{"formula": "cinnabar-type HgSe", "xc": "DFT-HSE06", "calculated min. direct gap [eV]": 1.507, "experimental value": "HgSe (F-43m): band gap 0.0 eV (zero-gap material)"}
{"formula": "NaAg2TlSe2", "sg": "P-3m1", "xc": "TPSSh", "calculated min. direct gap [eV]": 0.516}
{"formula": "C18H4Cl4As4S4", "sg": "P-1", "case": "uniaxial strain ε = +3% along [001]", "xc": "HSE12s+SOC", "calculated min. direct gap [eV]": 1.524}
{"formula": "rhombohedral double perovskite Ba2BiSbO6", "case": "(0001) plane strained biaxially by +1%", "xc": "GW (G0W0@HSE06)", "calculated min. direct gap [eV]": 4.495, "median energy of optical transitions [eV]": 9.135}